Formula	Symmetry	Method	Result
orthorhombic BaRb4Si3O9	Ama2	r2SCAN	volume 17 Å³ per atom
orthorhombic CuZr2N	Cmcm	r2SCAN	plasma frequency 3.34 eV; rms Fermi velocity 4.39 ×10⁵ m/s; resistivity times mean free path 20.0 ×10⁻¹⁶ Ω m²; lowest plasma frequency 2.65 eV; highest plasma frequency 3.93 eV; resistivity times mean free path along best axis 15.4 ×10⁻¹⁶ Ω m²